First-principles data

| Crystal | Space group | Functional | Bulk modulus [GPa] |
|---|---|---|---|
| bismuth cadmium oxide BiCd3O6 | R-3 | DFT (r2SCAN) | 113 |
| intermetallic CeAuZn | Pnma | DFT (r2SCAN) | 73 |